Simulation summary

Within RPBE//r2SCAN+rVV10, the etch step (*Si)2(*SiI)SiI + I(g) → (*Si)2SiI2 + *SiI• (I• breaking the Si-Si dimer bond) on I-terminated Si(100)-(2×1), one I per dimer atom (1.18 nm² slab cell) (remark: r2SCAN+rVV10 missed its lab check on barriers; a higher saddle may lie on the way; includes the strain of a crowded layer; semilocal DFT tends to lower or remove radicals' barriers; the saddle may be that of another motion; without the halogen atom's spin-orbit coupling) is found to have an E_TS − E_separated reactants of 1.97 eV.
The reaction MoCp2H2 → MoH(C5H5)2* + H* (MoCp2H2 = bis(cyclopentadienyl)dihydridomolybdenum) at a full inhibitor layer of (dimethylamino)trimethylsilane (bound by SiMe3(NMe2) → SiC5H14N* + ½ H2; 2.0 per nm²), less one molecule per cell, on bare Mo(110) (1.54 nm² cell) was studied in r2SCAN+rVV10 (remark: not checked against measurements; from a constrained structure, not a true saddle; the true top may be higher), where its energy of the transition state with respect to the separated reactants equals -3.16 eV and its ΔE_TS, inhibited minus uninhibited surface, each at its best site equals 0.11 eV.